| crystal | symmetry | functional | V/N [Å3/atom] |
|---|---|---|---|
| BaTaO3 | Pm-3m | DFT-PBEsol | 13.5 |